Computed values

Calculations on Au in an interstitial position in hexagonal GaN (charge +2, spin 1/2, about Cs symmetry) with DD-PBE0 on HSE06 geometries yield a net spin on all the Au atoms of 0.11 electrons, a net spin on all the Ga atoms of -0.01 electrons and a net spin on all the N atoms of 0.90 electrons. Calculations on Au on Si's site next to interstitial Mn in diamond cubic Si (Fd-3m) (charge -1, spin 5/2, about C3v symmetry) with hybrid DFT (HSE06) (remark: sensitive to the k-mesh) yield a net spin on all the Au atoms of 0.04 electrons, a net spin on all the Mn atoms of 4.17 electrons and a net spin on all the Si atoms of 0.79 electrons.